Calculated properties

According to r2SCAN+rVV10, one N2 molecule in densified a-SiO$_{2}$ (at the bottleneck of one simulation cell, within a ring of 8 Si and 8 O, centered 1.95 Å from the nearest atom of the unperturbed glass, shortest contact N···O 2.39 Å) (remark: the glass is a bond-switching model) has a site-to-site jump distance across the barrier of 6.0 Å, a max net atomic shift over the hop (glass atoms only) of 0.3 Å, a single-hop migration barrier from the shallower site (coarser settings) of 1.04 eV and a saddle-point energy of that single hop relative to its lower-energy endpoint (lower-precision settings) of 1.59 eV.